Calculated properties

Compound	System	Functional	Remark	Stable charge across the gap of Si [e]
interstitial H near the Si3N4/Si(001) interface	depth of 1.5 Å in amorphous Si3N4 from interface 2, 1 N neighbor(s) in charge state +1, 1 Si neighbor(s) in charge state -1	HISS	one site in one model; shallow levels aren't counted	1
N replacing one Si atom near the interface of the Si4O5N2/Si(001) stack after H addition	2.1 Å on the silicon side of interface no. 1	TASK	one site in one model; shallow levels aren't counted; the passivant doesn't stay bonded at the defect; includes a wider rearrangement of the stack	0.00
interstitial H near the interface of Si2N2O on Si(001)	4.5 Å into the amorphous Si2N2O from interface 2, bonded to 1 N at charge +1, bonded to 1 N at charge -1	HISS	one site in one model; shallow levels aren't counted; its depth differs with its charge	1
a Si dangling bond (backed by three Si) with added O near the interface of Al2O3 on Si(001)	0.9 Å into the Si from interface 1, the upper (001) face of Si against Al2O3	r2SCAN	one site in one model; shallow levels aren't counted; a lower structure may be missing; the passivant also bonds to other atoms	-1